Simulation summary

crystal & symmetry & case & method & mean size of an atom's magnetic moment [μB] & largest size of an atom's magnetic moment [μB] \\
\hline
Co (cobalt) & P6₃/mmc & H atoms randomly occupying interstitial sites, 6.2 per 100 lattice sites, begun with parallel moments & DFT (PBEsol) & 1.45 & 1.64 \\